Simulation summary

PbHgS2 (P-4m2, no. 115); r²SCAN (remark: doubtful: the cell is unstable against strain in DFT); C11: 58.29 GPa; C12: 35.10 GPa; C13: 44.24 GPa; C33: 56.25 GPa; C44: -61.72 GPa
Rb2SnF6 (P-3m1, no. 164), cell parameters taken from Rb2GeF6; GGA-PBE (remark: without LO-TO splitting); highest optical phonon frequency at Γ: 538 cm-1
hcp Zn, [0001] axis strained uniaxially by +1%; PBE+D3(BJ) (remark: doubtful); E_strain: 0.247 meV per atom
Co3Fe (C2/m, no. 12), (001) plane strained biaxially by +2.4%; WC; DOS within ~0.2 eV of E_F: 1.005 states/eV per atom; average Fermi velocity: 2.868 10⁵ m/s; near-E_F spin polarization: -60.68 %; highest spin moment of any atom: 2.525 μB
FeRhAl2 (Fm-3m, no. 225), cell parameters taken from LiRhAl2; GGA-PBEsol; avg. NN distance r_NN: 2.599 Å; mean bond length between the Fe site and its 8 nearest neighbours: 2.599 Å
ordered Zr0.75Ti0.25Zn2 (R3m, no. 160), [0001] axis strained uniaxially by +1.5%; DFT-LDA; DOS within ~0.4 eV of E_F: 1.015 states/eV per atom
Li8BaSrB4O12 (Cmmm, no. 65); PBE+D3(BJ); harmonic mean of the directional hole effective masses: 2.362 mₑ
delta-ZrH2; CHGNet 0.3.0 (machine-learned potential); lowest zone-center optical phonon frequency (negative if imaginary): 810.2 cm-1
ZnSiO3 (Imm2, no. 44); MACE-MPA-0 (machine-learned potential); lowest zone-center optical phonon frequency (negative if imaginary): 100.9 cm-1
Nb3CN2 (Pmmm, no. 47); GGA-PBE; ΔE_f: -0.88 eV/atom
BaCaPI (Pmm2); r²SCAN; mean atomic volume: 46.0 Å^3/atom
ThPb (Pm-3m, no. 221); r²SCAN+SOC (remark: doubtful: it includes the strain energy of another functional's geometry); ΔE_f: -0.31 eV/atom
IrPtCu9Al (Imm2, no. 44), (001) plane strained biaxially by -1.5%; MACE-MPA-0 (machine-learned potential); E_strain: 1.983 meV per atom; avg. in-plane stress (+ = tension): -1.787 GPa
Cu3Al (P4/mmm, no. 123), [001] axis strained uniaxially by -4.5%; GGA-PBE; mean atomic volume: 12.6 Å^3/atom
Pb2AsNbO6 (Amm2, no. 38); MACE-MPA-0 (machine-learned potential) (remark: doubtful: it relaxed to a cell whose proportions differ from the given one's by over 8%); ΔE_f: -1.78 eV/atom
Li4PbSe2I2 (P4/mmm, no. 123); HSE06@PBE; calculated lowest direct bandgap: 1.457 eV